First-principles data

Formula  Method  Remark  Adatom–Ag bond length (shortest) at the most stable site [Å]  Vertical distance above the outermost atom of the clean surface, at the minimum-energy site [Å]  Bader charge at the lowest-energy site [e]  Adatom local spin magnetic moment, magnitude, by Hirshfeld analysis at the energetically most favorable site [Bohr magnetons]
single Ni atom adsorbed on Ag(110)  r2SCAN+rVV10  the adatom is metastable, as it's lower once it enters or rearranges the surface  2.49  0.98  0.11  1.03